Simulation summary

anatase TiO2:Bi (2 Bi replacing Ti, 1 O vacancy, 16-formula-unit cell), lowest arrangement found, stress-free by DFT-PBEsol (remark: the same calculation in r2SCAN+rVV10 missed its lab check; the rutile cell can't hold a distortion that may lower it; the anatase cell is partly reconstructed; these methods wrongly put other TiO2 phases below rutile) -> total energy with respect to the rutile phase -60.1 meV per formula unit
transition state of the gas-phase reaction Si(CH3)3(N(CH3)2) + cyclo[OSiH2OSiH2OSiH2] → Si(CH3)3(OSiH2OSiH2OSiH2N(CH3)2), singlet path; second reactant: a molecular model of a siloxane ring of three Si; surface modeled: silica by ωB97X-D3(BJ) -> length of the forming Si–N bond 1.85 Å, MBO of the forming Si–N bond 0.78
TiN(001)/m-HfO2(010)/TiN(001) stack with 3.7 extra O atoms per nm², added Si atom (bonded to 1 O at 1.67 Å and 3 N at 1.76 to 1.84 Å; 0.4 Å outside the electrode's outer plane) at Si on Ti's site (0.4 Å outside the electrode's outer plane) in a stack by r2SCAN ΔSCF (remark: atoms' shifts narrowly missed their lab check; one small model of the interface; the oxide's binding energies are probably too high) -> EB(Si 2p) relative to EF, calibrated to one measured peak 101.62 eV
Pd(110)/w-AlN(0001)/Pd(110) capacitor in short circuit, 8 cation planes thick, fcc Pd strained to fit the film, abrupt single-domain model, planes counted from the interface that the polarization points away from by r2SCAN+rVV10 (remark: not checked against measurements) -> LDOS at EF (cation plane 1) 0.0082 per eV per cation, LDOS at EF (cation plane 2) 0.0022 per eV per cation, LDOS at EF (cation plane 3) 0.00024 per eV per cation, LDOS at EF (cation plane 4) 5.5e-05 per eV per cation, LDOS at EF (cation plane 5) 0.00015 per eV per cation, LDOS at EF (cation plane 6) 0.00099 per eV per cation
Zn substituting for one Ta atom at a depth of 1.2 Å in Si-terminated TaSi2(10-12) by rev-vdW-DF2 -> h_Zn above the clean-surface top atomic plane -0.52 Å, shift of Zn from its lattice site 0.76 Å, Zn–Si nearest-neighbour distance 2.70 Å, Zn–Ta nearest-neighbour distance 3.15 Å, partial charge on Zn from Bader analysis 0.25 e, largest shift in a host atom's position 0.60 Å
a free-standing (010) film of 10 cation layers cut from β (C2/m) Ga2O3, indexed on a 12.2 × 3.0 × 5.8 Å cell, with 2 NH3 taken up on each face per 69 Å² cell by r2SCAN+rVV10 (remark: not checked against measurements) -> ⟨q_Bader⟩ of cations in cation layer 1 (surface layer = 1, average of both faces) 1.86 e, ⟨q_Bader⟩ of cations in cation layer 2 (surface layer = 1, average of both faces) 1.93 e, ⟨q_Bader⟩ of cations in cation layer 3 (surface layer = 1, average of both faces) 1.95 e, ⟨q_Bader⟩ of cations in cation layer 4 (surface layer = 1, average of both faces) 1.96 e, ⟨q_Bader⟩ of cations in cation layer 5 (surface layer = 1, average of both faces) 1.96 e
gas-phase reaction Al(CH3)3 + Si(NH2)(OSiH3)3 → Al(NHSi(OSiH3)3)(CH3)2 + CH4, second reactant: a molecular model of an amino group on oxide; surface modeled: silicon oxynitride by ωB97X-D3(BJ) -> distance between the Al and C atoms of the reacting bond in the first reactant 1.96 Å, Mayer bond order in reactant 1 of the Al–C bond involved in the reaction 1.05, Al partial charge in the first reactant (Hirshfeld scheme) 0.59 e, d(H–N) of the reacting bond in the second reactant 1.01 Å, Mayer's bond order for the reacting hydrogen-nitrogen bond in the second-listed reactant 0.93
Zr on W's site beside an adatom of H in free-standing monolayer 2H-WSe2 by r2SCAN+rVV10 (remark: depends on the cell's size; the same atoms are lower as another defect; such values missed their lab check) -> (+1/0) level relative to the valence band maximum -0.25 eV, donor ionization energy (+1/0) 1.95 eV, (+1/0) transition level referenced to vacuum -5.60 eV
polar orthorhombic (Pca21) ZrO2 with Fe on 18.8% of the cation sites and compensating vacancies on 4.69% of the O sites, stress-free, one quasi-random Zr26Fe6O61 cell by DFT-PBEsol (remark: not checked against measurements) -> a-axis lattice constant 5.235 Å, lattice parameter b 5.018 Å, c 5.060 Å
silicon carbide (SiC) (P63mc), primary Si recoil, 4H polytype, on one of the polytype's inequivalent sites, bonded to 4 C, 192-atom cell at 0 K, kicked along [0.71 0.07 -0.78 1], 22° from pointing at a bonded neighbour, on a line that passes 0.7 Å from the C atom 1.8 Å ahead, one trajectory after a recoil of 67.5 eV by r2SCAN molecular dynamics -> PKA displacement at t = 36.79 fs 3.34 Å, PKA displacement at t = 55.82 fs 3.38 Å, PKA displacement at t = 82.1 fs 3.67 Å, PKA displacement at t = 123.38 fs 4.31 Å, PKA displacement at t = 183.56 fs 4.19 Å, PKA displacement at t = 277.49 fs 4.04 Å
a-HfO2 (6.7 OH/nm²), reaction [C2F3O2]* + HfCl4 → Cl* + [C2F3O2]HfCl3* at a full inhibitor layer of CF3COOH (bound by CF3COOH + OH* → C2O2F3* + H2O; 4.2 per nm²), less one molecule per cell,, 1.19 nm² cell by HSE06-D3(BJ)//r2SCAN+rVV10 (remark: not checked against measurements; one patch of a glass that a learned potential made) -> ΔE, separated reactants → adsorbed products -0.50 eV
SiH2OH on Ru(0001) by rev-vdW-DF2 (remark: a bond is so stretched that an adsorbate may be little more than its pieces; some starts fell apart, so it may be short-lived) -> net adsorbate charge (Bader partitioning of the electron density) 0.23 e, work-function difference between the surface with and without the adsorbate, one adsorbate per 1.02 nm² -0.40 eV, upper end of the adsorbate's harmonic vibrational spectrum 3719 cm⁻¹
the reaction C2H5* → CH3* + CH2* on Si-terminated NbSi2(10-12) by rev-vdW-DF2 (remark: the surface itself rearranges) -> C···C distance in the TS, breaking bond 2.16 Å, modulus of the imaginary harmonic frequency of the transition structure on a rigid slab 600 cm⁻¹, net atomic Bader charges summed over the adsorbate in the transition state -0.90 e, change in forward activation energy on including zero-point energy -0.11 eV
a shorted capacitor of polar (Pca21) Hf0.5Zr0.5O2 (111) between Ir(111) electrodes, 8 cation planes thick, ordered alloy, fcc Ir strained to fit the film, abrupt single-domain model, polarization counted from cubic fluorite by r2SCAN+rVV10 (remark: not checked against measurements) -> fraction of the bulk out-of-plane polarization retained at the center of the film 104 %
the gas-phase dissociation GeCl3(NHtBu)⁺ → GeCl3 + NHtBu⁺ (rearranged) by ωB97M-V//ωB97X-D3(BJ) (remark: not checked against measurements; the ion is at best metastable) -> dissociation energy at 0 K -0.50 eV
monoclinic (P21/c) Hf0.5Zr0.5O2 with La on 6.25% of the cation sites and Ta on 6.25% of the cation sites, stress-free, one quasi-random Hf14Zr14La2Ta2O64 cell by DFT-PBEsol (remark: not checked against measurements) -> smallest pseudocubic lattice constant 5.147 Å, intermediate axis length of the pseudocubic unit cell 5.219 Å, longest pseudocubic axis 5.312 Å
c-silicon, substitutional Fe, in its lowest form at each charge by DFT-HSE06 (remark: the spin is unsure) -> (+1/0) level relative to the valence band maximum 0.10 eV, ∂(ε(+1/0) − E_VBM)/∂P 2 meV/GPa, ∂(E_CBM − ε(+1/0))/∂P -20 meV/GPa; vs experiment: Si (Fd-3m): defect level above the valence band 0.39 eV (for Fe, deep donor)
the aqueous cleavage of the Si-Ge bond of SiH2(GeH3)-GeH3 (a cluster model of SiGe) by H3PO4, 3 further explicit waters, etchant at 1 mol/L, direct path with no adduct by LC-ωPBE-D3(BJ)/SMD//B3LYP-D4 (remark: this method missed its lab check; the change with temperature is unreliable; ωB97M-V's barriers for Ge and SiGe are far above those from measured etch rates) -> log10 of the Eyring rate constant per bond (s⁻¹) at 80 °C and 1 M etchant -7.9, log10 of the Eyring rate constant per bond (s⁻¹) at 160 °C and 1 M etchant -5.9
MoN (Pnma), Co on N's site by DFT-r2SCAN (remark: not checked against measurements; the perfect host can distort, which makes this less sure) -> defect formation energy of dissolved Co, chemical potentials set by bulk Co and N2 4.79 eV
gas-phase dissociative ionization e⁻ + RuMeF3 → RuF3 + CH3⁺ + 2 e⁻ by PBE0-D3(BJ)//ωB97X-D3(BJ) (remark: not checked against measurements; a ground state's spin is unsure) -> thermochemical reaction threshold ΔE(0 K) 12.03 eV
amorphous InGaZnO4 (cooled at 270 K/ps), In atom (with a share of the trapped electrons; neighbours O at 2.16, 2.18, 2.18 and 2.25 Å; nearest metal In at 2.89 Å; 2.48 Å from the defect) at an O vacancy holding one H (charge -1; as H on metal; the missing O was bonded to 1 In and 2 Ga; nearest metals Ga at 1.7 Å, Ga at 1.8 Å, In at 2.5 Å, Ga at 3.4 Å and Zn at 3.4 Å) by r2SCAN ΔSCF (remark: not checked against measurements; a learned potential made the glass; metals trap two of the electrons, and in HSE06 such forms are almost never as stable as charge +1; includes a lasting rearrangement of the glass; without the cell's charged background, about 0.2 eV higher per unit of positive charge) -> ΔEB(In 3d) with respect to the pristine-film In average 0.30 eV
HfO2 with an interfacial layer of SiO2 on Si0.75Ge0.25(001) strained to match silicon, model's 2 Si atoms bonded to three Si and one O in the Si0.75Ge0.25 in a stack by PBEsol on HSE06 geometries (remark: atoms' shifts narrowly missed their lab check; one small model of the interface; the alloy is an ordered stand-in; the frozen core made Si's shifts 12% too large in test molecules) -> mean initial-state Si 2p binding energy shift relative to the average in the Si0.75Ge0.25 interior 0.56 eV, minimum initial-state Si 2p core-level shift relative to the mean line inside the Si0.75Ge0.25 0.45 eV, maximum initial-state Si 2p binding energy shift relative to the average line inside the Si0.75Ge0.25 0.67 eV
HZO (HfZrO4) (Pc), Si_i diffusion, an ordered alloy, path: the lowest for long-range travel along one line, charge +4 by DFT-r2SCAN (remark: a rival form or path lies close; not checked against measurements) -> activation volume for migration (positive when the barrier increases with pressure) -3.1 Å3, rate of change of the diffusion barrier with equibiaxial tensile strain in the (001) plane 137 meV/%, strain derivative of the migration barrier for uniaxial stress along [100] (tensile strain positive) 74 meV/%
monoclinic zirconium dioxide, interstitial F, net spin 2 μB at charge +1 and 1 μB at charge 0, in a metastable form at charge +1 by DD-r2SCAN (remark: the same atoms are lower as another defect; the carrier changes its orbital on the way; the host also self-traps holes; from an extrapolated curve; such barriers missed their lab check, and real ones can be far lower) -> classical barrier for hole capture at charge state 0 (configuration-coordinate diagram) 0.05 eV
WSi2 (I4/mmm), free-standing 0.59 nm thick (101) film, 6 atomic layers, both faces Si-terminated and cut 0.99 Å above the next W layer by PBEsol on rescaled r2SCAN geometries (remark: not checked against measurements) -> energy ΔE above the bulk crystalline phase (T = 0 K) 0.707 eV atom⁻¹, excess energy per unit nominal surface area at 0 K 2.51 J/m²
In-Ga-Zn oxide (amorphous, 4:2:3 metal atomic ratio), In atom (neighbours O at 2.18, 2.18, 2.19, 2.19 and 2.20 Å; H at 1.89 Å; nearest metal Ga at 2.97 Å; 1.89 Å from the defect) at an O vacancy holding two H (charge 0; as two H on metals; the missing O was bonded to 3 In; nearest metals In at 1.9 Å, In at 2.2 Å, In at 2.3 Å, Zn at 2.9 Å and Zn at 3.2 Å) by LAK ΔSCF on r2SCAN geometries (remark: not checked against measurements; a learned potential made the glass) -> ΔEB(In 3d) with respect to the pristine-film In average -0.12 eV
InGaZnO4 (R3m) with Al on 25% of the Ga sites (3.1×10²¹ cm⁻³), crystal with Ga and Zn in separate layers, periodic array of neutral dopants, at the undoped r2SCAN lattice, no spin-orbit coupling by LAK on r2SCAN geometries (remark: not checked against measurements) -> doping-induced valence band edge shift (aligned at the host cores) -0.011 eV, spectral weight PKm(k) of the valence band edge state 99 %, Al share of the VB edge 0.1 %, energy shift of the bottom of the conduction band on doping, with the cores of the host atoms lined up 0.121 eV, retained spectral weight at the conduction band minimum (CBM) 99 %, projection of the CBM state onto Al 2.4 %
deprotonation of aqueous [Ni(H2O)6]³⁺ to give [Ni(OH)(H2O)5]²⁺ and H⁺ by ωB97M-V/SMD//B3LYP-D4 with 12 explicit outer waters (remark: this method missed its lab check; the method's mean absolute error on like measurements is 1.6 log units; a ligand is largely a radical, so the oxidation state is only formal) -> ionisation constant pKa at 25 °C -2.4, ΔrG° at 25 °C -13.7 kJ mol⁻¹
Si dangling bond (backed by two Si and one O) with B in place of the Si near the interface of Al2O3 on Si(001), 0.6 Å into the Si from interface 2, the lower (001) face of Si against Al2O3 by DFT-r2SCAN (remark: one site in one model; shallow levels aren't counted) -> equilibrium charge state for any Fermi level position in the Si gap 0.00 e
amorphous In-Zn oxide (In:Zn = 1:5), O atom (bonded to 1 In and 3 Zn; 3.94 Å from the defect) at interstitial H (charge -1; as a hydroxyl; nearest metals Zn at 2.3 Å, Zn at 2.3 Å, Zn at 2.6 Å, Zn at 2.7 Å and Zn at 2.9 Å) by DFT-r2SCAN (remark: not checked against measurements; a learned potential made the glass; it may ionize in a larger cell; metals trap two of the electrons, and in HSE06 such forms are almost never as stable as charge +1; without the cell's charged background, about 0.2 eV higher per unit of positive charge; with the core hole its sign may differ) -> initial-state O 1s core-level shift (CLS) from the mean O binding energy in the defect-free film -0.04 eV, initial-state O 1s core-level binding energy shift relative to the same atom in the defect-free structure -0.23 eV
the gas-phase dissociative ionization e⁻ + nPrSH → CH2CH2SH⁺ (rearranged) + CH3 + 2 e⁻, parent molecule: 1-propanethiol by r2SCAN-D4//ωB97X-D3(BJ) (remark: not checked against measurements) -> thermochemical reaction threshold ΔE(0 K) 10.16 eV
transformation of H2O plus SiH(OSiH3)3 into SiH3(OH) plus SiH(OH)(OSiH3)2 under aqueous conditions, undissociated molecules at 1 mol/L in pure water, no explicit solvent by ωB97M-V/C-PCM//B3LYP-D4 (remark: checked against only a few measurements) -> reaction Gibbs energy ΔrG at 25 °C 6.9 kJ mol⁻¹